First-principles data

Mg_Ge in diamond-cubic germanium in Fd-3m (at the measured lattice, charge -1, spin 1/2, about Cs symmetry, nucleus: Ge with 4 Ge at 2.45 Å, 3.89 Å from the atom with the most spin) was studied in hybrid DFT (HSE06) (remark: not fully relaxed; probably depends on the cell's size; sensitive to the k-mesh; the isotropic part lacks core polarization), where its smallest-magnitude principal value of the ⁷³Ge hyperfine tensor equals -0.86 MHz, its ⁷³Ge principal hyperfine coupling constant of intermediate magnitude equals -0.91 MHz and its ⁷³Ge A-tensor eigenvalue of largest magnitude equals -6.75 MHz. Within r²SCAN+rVV10, the band of the bend of CH bonded to two C and Hf (the 5th highest in wavenumber of 6 such; 2 modes per cell) at the reacting site before the step O-H* + (O)2Hf(C5H5)(NMe2)* → (O)3Hf(C5H5)* + HNMe2 (earlier: HfCp(NMe2)3 binds at O-H and loses NMe2 as HNMe2, then the grafted group loses NMe2 as HNMe2 to another O-H) on amorphous SiO2 with a surface OH density of 4.1 nm⁻² (1.5 nm² cell) (remark: such values missed their lab check in r2SCAN+rVV10; one small patch, and a learned potential made the glass) is found to have a lowest harmonic normal-mode frequency within the band of 909 1/cm and a max. harmonic freq. in the band of 923 1/cm.